DFT results

Crystal, Symmetry, Functional, Result
SnGeSi2O8, P3m1, DFT (PBEsol), cell volume per atom 20.4 Å3/atom
Ga2AlBN4, Cm, HSE06@PBE, theoretical direct band gap 4.137 eV